unsupported (101) thin film of I41/amd anatase TiO2 with a thickness of 6 metal-atom layers, 2×1 lateral cell (39 Å²), no adsorbates, 1 substitutional Zr at Ti sites, dopants in cation layer 1 from the surface by PBEsol on r2SCAN+rVV10 geometries (remark: the same calculation in r2SCAN+rVV10 missed its lab check) → segregation energy from the film's middle (negative if favorable) -0.105 eV per Zr